First-principles data

| formula | symmetry | theory | ΔE(VB1–VB2) [eV] |
|---|---|---|---|
| monoclinic C13H13NO5 | #7 | r2SCAN+rVV10 | 0.00 |
| triclinic Sm2B4O9 | #2 | DFT (r2SCAN) | 0.07 |
| RbLi2SeCl | I4mm | r2SCAN+rVV10 | 0.22 |
| triclinic K2U3O8(TeO3)2 | #2 | DFT (r2SCAN) | 0.29 |
| FeSeS | Pmn21 | DFT (r2SCAN) | 0.15 |
| orthorhombic Cs2MgTiS4 | #70 | r2SCAN+rVV10 | 0.00 |
| SrZnOTe | P212121 | DFT (r2SCAN) | 0.07 |
| rhombohedral MgIn6Cl8 | #148 | r2SCAN+rVV10 | 0.13 |
| trigonal WMo2Se2S4 | #156 | r2SCAN+rVV10 | 0.28 |
| triclinic Bi6Ti3MoO18 | #1 | DFT (r2SCAN) | 0.01 |
| rhombohedral Ac2SeF4 | #166 | DFT (r2SCAN) | 0.00 |
| orthorhombic LiScHfS4 | #74 | DFT (r2SCAN) | 0.00 |
| trigonal CaTiSeO6 | #163 | DFT (r2SCAN) | 0.00 |
| tetragonal C4H12BrN | #129 | r2SCAN+rVV10 | 0.00 |
| triclinic C15H16O2S | #2 | r2SCAN+rVV10 | 0.22 |
| tetragonal K4ZrTe4 | #137 | r2SCAN+rVV10 | 0.09 |